Simulation summary

Task: estimate the DD-RSH-CAM result for the Ga_Al[0] defect in monoclinic AlAs2Ga3Sb2 in C2, monoclinic (32-atom cell).
Answer: calculated widest DOS gap near the Fermi level E_F 1.200 eV and calculated ε(lowest unoccupied) − ε(highest occupied) 1.200 eV

Task: estimate the DD-RSH-CAM result for the Al_Mn defect in orthorhombic ClHMnO in Cmc21, orthorhombic (1 in 8).
Answer: calculated widest DOS gap near the Fermi level E_F 4.213 eV, calculated ε(lowest unoccupied) − ε(highest occupied) 1.121 eV, total spin moment m_s of the cell 4 μB and largest on-site spin moment 4.527 μB

Q: What does RS-DDH give for Ta2NbVO10 in Amm2?
A: The calculated widest DOS gap near the Fermi level E_F is 4.149 eV and the calculated ε(lowest unoccupied) − ε(highest occupied) is 4.149 eV.

Q: What does DFT-HSE06 give for In substituting for Ga (site 2 of 5) in Ga5Al3N8 in Pm (10% In)?
A: The calculated widest DOS gap near the Fermi level E_F is 3.536 eV and the calculated ε(lowest unoccupied) − ε(highest occupied) is 3.536 eV.

Q: What does DD-r2SCANH give for the Se_S defect (site 2 of 3) in orthorhombic lanthanum disulfide in Pnma, orthorhombic (1 in 32)?
A: The calculated widest DOS gap near the Fermi level E_F is 1.448 eV and the calculated ε(lowest unoccupied) − ε(highest occupied) is 1.448 eV.

Q: What does DFT-HSE06 give for Co substituting for Ni (site 2 of 3) in Ba6Ni5O15 in R32 (1 in 5) (remark: doubtful)?
A: The calculated widest DOS gap near the Fermi level E_F is 1.726 eV.

Q: What does RS-DDH give for the V_O[0] defect (next to 2 H) in monoclinic H2NiO5Se in C2/c, monoclinic (36-atom cell)?
A: The calculated widest DOS gap near the Fermi level E_F is 5.326 eV, the calculated ε(lowest unoccupied) − ε(highest occupied) is 5.326 eV, the total spin moment m_s of the cell is 8 μB and the largest on-site spin moment is 1.750 μB.

Q: What does HSEsol give for the V_F[0] defect (site 6 of 6) in a sheet of manganese tantalum fluoride MnTa2F12 (30-atom cell)?
A: The calculated widest DOS gap near the Fermi level E_F is 2.769 eV, the calculated ε(lowest unoccupied) − ε(highest occupied) is 2.769 eV, the total spin moment m_s of the cell is 11 μB and the largest on-site spin moment is 4.656 μB.

Q: What does B1WC give for the As_Se defect in hexagonal francium scandium selenide FrScSe2 in P63/mmc, hexagonal (1 in 16)?
A: The calculated widest DOS gap near the Fermi level E_F is 1.341 eV, the calculated ε(lowest unoccupied) − ε(highest occupied) is 0.000 eV, the total spin moment m_s of the cell is 1 μB and the largest on-site spin moment is 0.265 μB.

Q: What does HSEsol give for rhombohedral As2BaO11Ta2 in R-3m, rhombohedral?
A: The calculated widest DOS gap near the Fermi level E_F is 4.427 eV and the calculated ε(lowest unoccupied) − ε(highest occupied) is 4.427 eV.

Q: What does r2SCAN+D3(BJ) give for rhombohedral Al3As4In2P in R3m, rhombohedral?
A: The calculated widest DOS gap near the Fermi level E_F is 1.125 eV and the calculated ε(lowest unoccupied) − ε(highest occupied) is 1.125 eV.

Task: estimate the revPBE0 result for InGa3PAs3 in P1.
Answer: calculated widest DOS gap near the Fermi level E_F 1.792 eV and calculated ε(lowest unoccupied) − ε(highest occupied) 1.792 eV

Task: estimate the RS-DDH result for AuSbOS in P21.
Answer: calculated widest DOS gap near the Fermi level E_F 2.394 eV and calculated ε(lowest unoccupied) − ε(highest occupied) 2.394 eV

Q: What does DD-r2SCANH give for the Sr_K defect in trigonal CsK2O8P2Sc in P-3m1, trigonal (1 in 4)?
A: The calculated widest DOS gap near the Fermi level E_F is 5.925 eV and the largest on-site spin moment is 0.633 μB.

Q: What does DFT-HSE06 give for monoclinic actinium yttrium thallium selenide AcYTl2Se4 in P2/m, monoclinic?
A: The calculated widest DOS gap near the Fermi level E_F is 2.077 eV and the calculated ε(lowest unoccupied) − ε(highest occupied) is 2.077 eV.

Task: estimate the DD-RSH-CAM result for the Cd_Ga defect in tetragonal GaGeNaO4 in I-4, tetragonal (1 in 5) (remark: doubtful: the run may have ended in a false, metastable or unconverged electronic or spin state).
Answer: calculated widest DOS gap near the Fermi level E_F 4.440 eV, calculated ε(lowest unoccupied) − ε(highest occupied) 0.000 eV and largest on-site spin moment 0.258 μB

Q: What does DFT-HSE06 give for γ-YDS in P21/c, monoclinic?
A: The calculated widest DOS gap near the Fermi level E_F is 6.756 eV and the calculated ε(lowest unoccupied) − ε(highest occupied) is 6.756 eV.

Task: estimate the r2SCAN+rVV10 result for the Ru_Nb defect in monoclinic fergusonite lutetium niobate (25% Ru) (remark: doubtful).
Answer: calculated widest DOS gap near the Fermi level E_F 1.125 eV

Task: estimate the HISS+SOC result for the As_In[0] defect in tetragonal As4Ga3In2Sb in I-4m2, tetragonal (30-atom cell).
Answer: calculated widest DOS gap near the Fermi level E_F 0.570 eV and calculated ε(lowest unoccupied) − ε(highest occupied) 0.570 eV

Task: estimate the DFT-HSE06 result for Ir substituting for Zn (site 4 of 4) in 8H-ZnS in P63mc (1 in 24).
Answer: calculated widest DOS gap near the Fermi level E_F 1.542 eV, calculated ε(lowest unoccupied) − ε(highest occupied) 1.542 eV, total spin moment m_s of the cell 3 μB and largest on-site spin moment 1.657 μB
In the lab, undoped ZnS (8H, P63mc) shows a band gap of 3.83 eV.

Q: What does HSE12s give for a neutral S-on-Pb antisite (site 1 of 7) in Pb7SSe2Te4 in P1 (28-atom cell)?
A: The calculated widest DOS gap near the Fermi level E_F is 0.803 eV and the calculated ε(lowest unoccupied) − ε(highest occupied) is 0.803 eV.

Q: What does SCAN give for orthorhombic AlGa3PSb3 in Pmm2, orthorhombic?
A: The calculated widest DOS gap near the Fermi level E_F is 0.256 eV and the calculated ε(lowest unoccupied) − ε(highest occupied) is 0.256 eV.

Task: estimate the DFT-HSE06 result for the V_Ga[0] defect (site 2 of 4) in monoclinic Al4Ga4N7P in Cm, monoclinic (32-atom cell) (remark: doubtful: the moment doesn't fit the electron count, so bands are partly filled on this k-mesh).
Answer: calculated widest DOS gap near the Fermi level E_F 0.739 eV, calculated ε(lowest unoccupied) − ε(highest occupied) 0.000 eV, total spin moment m_s of the cell 2.333 μB and largest on-site spin moment 0.541 μB

Task: estimate the DD-RSH-CAM result for the Rh_i[0] defect in trigonal IO6RhSr in P312, trigonal (27-atom cell) (remark: doubtful).
Answer: calculated widest DOS gap near the Fermi level E_F 2.356 eV